1. gaseous TaF5(SMe2)⁻, doublet, anion of: (dimethyl sulfide)pentafluorotantalum: ωB97X-D3(BJ) shortest Ta-F distance (center to ligand) 1.922 Å, longest Ta-F distance (center to ligand) 2.005 Å, Ta-S distance 2.578 Å, smallest F-Ta-F angle 89 degrees, largest F-Ta-F angle 177 degrees, smallest F-Ta-S angle 80 degrees